Calculated properties

compound	case	method	remark	result
H atom transfer from adsorbed COH to the Si-terminated NbSi₂(101̄2) surface, leaving CO*	-	rev-vdW-DF2	this method missed its lab check	intrinsic activation energy of the surface step, from the adsorbed reactant 0.43 eV
the reaction CH2NH* → CH2N* + H* on Si-terminated CoSi2(111)	-	rev-vdW-DF2	this method missed its lab check	intrinsic activation energy of the surface step, from the adsorbed reactant 1.36 eV; apparent activation barrier, referenced to the gas-phase reactant -0.26 eV
reaction Sc(CH3)Cp2* → ScCp2* + CH3* on Al/Sc-terminated Al3Sc(111)	-	r²SCAN+rVV10//rev-vdW-DF2	the same calculation in rev-vdW-DF2 missed its lab check; the barrier may be far too high, as the path may not begin at the reactant's lowest pose; the saddle is mainly another motion than the bond's breaking	intrinsic activation energy of the surface step, from the adsorbed reactant 0.76 eV
the reaction SiHI* → SiH* + I* on Co/Si-terminated CoSi(100)	-	r²SCAN+rVV10//rev-vdW-DF2	the same calculation in rev-vdW-DF2 missed its lab check; a bond is so stretched that an adsorbate may be little more than its pieces; the slab's lower magnetic state isn't used; the top lies below the separated reactants or products	intrinsic activation energy of the surface step, from the adsorbed reactant 0.20 eV
C–H bond cleavage in adsorbed 1,3-cyclohexadiene to give cyclo[CH₂CHCHCHCHCH]* and H* on Co(0001)	chd: 1,3-cyclohexadiene	rev-vdW-DF2	this method missed its lab check	intrinsic activation energy of the surface step, from the adsorbed reactant 0.12 eV; apparent activation barrier, referenced to the gas-phase reactant -1.64 eV
reaction Ti(CH3CH(CH3)O)(NH3)* → Ti(CH3CH(CH3)OH)(NH2)* on N/Ti-terminated TiN(100)	-	r²SCAN+rVV10//rev-vdW-DF2	the same calculation in rev-vdW-DF2 missed its lab check; a reactant or product has no intact minimum	intrinsic activation energy of the surface step, from the adsorbed reactant 1.13 eV
surface reaction CCHCC_ads → CCHC_ads + C_ads over Rh(211)	-	RPBE//rev-vdW-DF2	-	intrinsic activation energy of the surface step, from the adsorbed reactant 0.88 eV
the reaction CH3CH2CH2CH2* → CH3CH2CHCH2* + H* on Ir(211)	-	r²SCAN+rVV10//rev-vdW-DF2	the same calculation in rev-vdW-DF2 missed its lab check	intrinsic activation energy of the surface step, from the adsorbed reactant 0.09 eV
CH₂NH₂* → CH₂* + NH₂* on Si-terminated PtSi(011) (lattice parameters b < a < c)	-	r²SCAN+rVV10//rev-vdW-DF2	the same calculation in rev-vdW-DF2 missed its lab check	intrinsic activation energy of the surface step, from the adsorbed reactant 0.76 eV
reaction Ni(tmeda)Cl2* → NiCl2* + tmeda* on Al/Ni-terminated NiAl(110)	tmeda: tetramethylethylenediamine	optB88-vdW//rev-vdW-DF2	the same calculation in rev-vdW-DF2 missed its lab check; the path may rise further; only an estimate, as no saddle converged	intrinsic activation energy of the surface step, from the adsorbed reactant 0.47 eV; apparent activation barrier, referenced to the gas-phase reactant -1.30 eV
IrF₆* → IrF₅* + F* step on the Si-terminated IrSi(011) slab (axes b < a < c)	-	r²SCAN+rVV10//rev-vdW-DF2	the same calculation in rev-vdW-DF2 missed its lab check; it probably has a faster way to split; the saddle is mainly another motion than the bond's breaking	intrinsic activation energy of the surface step, from the adsorbed reactant 0.21 eV; apparent activation barrier, referenced to the gas-phase reactant -4.66 eV
Cl atom transfer from adsorbed SiCl₃CH₃ to the Si-terminated Mo₃Si(110) surface, leaving SiCl₂CH₃*	-	r²SCAN+rVV10//rev-vdW-DF2	the same calculation in rev-vdW-DF2 missed its lab check	intrinsic activation energy of the surface step, from the adsorbed reactant 0.42 eV; apparent activation barrier, referenced to the gas-phase reactant -0.09 eV